First-principles data

compound; system; method; remark; result
H3O⁺-promoted hydrolysis of the Si–N bond of the Si3N4 model cluster Si(NH2)2F-NH2 in water; associative attack at 1 molar etchant, with 3 more water molecules included explicitly; r²SCAN-D4/SMD//B3LYP-D4; "this method missed its lab check; the change with temperature is unreliable; ωB97M-V's Si-N barriers are far below those from measured etch rates"; "base-10 logarithm of the per-bond Eyring rate in s⁻¹ at 80 °C and an etchant concentration of 1 mol L⁻¹ 6.6; base-10 logarithm of the per-bond Eyring rate in s⁻¹ at 160 °C and an etchant concentration of 1 mol L⁻¹ 7.7"
HCN adsorbed on the Ru(0001) surface precovered with 5.9 × 10^14 N atoms/cm²; supercell area of 1.02 nm²; rev-vdW-DF2; -; "q_ads (Bader) -0.63 e; adsorption-induced work function change -0.19 eV; highest unscaled harmonic adsorbate frequency ω_max 2990 cm^-1"
isolated neutral N–Mn atom pair; lowest electronic state found, unrestricted calculation; scalar-relativistic CCSD(T); unlike r2SCAN's; "difference between the numbers of majority- and minority-spin electrons at 0.125 Å 0.00; difference between the numbers of majority- and minority-spin electrons at 0.15 Å 0.00; difference between the numbers of majority- and minority-spin electrons at 0.5 Å 0.00"
monoclinic hafnium dioxide; Hf-site Ir (Ir_Hf), M_tot = 0 μ_B at q = -1, M_tot = 1 μ_B at q = -2; DD-r²SCAN; one charge is never the lowest (negative U); "transition level ε(-1/-2) measured from the VBM 5.09 eV; transition level ε(-1/-2) measured down from the CBM 1.49 eV"